First-principles data

reduced-density amorphous InGaZnO4 (ρ = 5.24 g cm⁻³), O atom (bonded to 2 In and 1 Ga; 2.94 Å from the defect) at interstitial H (charge -1; as a hydroxyl; nearest metals Zn at 2.7 Å, In at 2.7 Å, Ga at 3.0 Å, Ga at 3.1 Å and In at 3.2 Å)
functional: DFT-r2SCAN
remark: such values missed their lab check; a learned potential made the glass; metals trap two of the electrons, and in HSE06 such forms are almost never as stable as charge +1; includes a lasting rearrangement of the glass
¹⁷O quadrupolar coupling constant C_Q: 5.19 MHz
electric field gradient asymmetry parameter: 0.82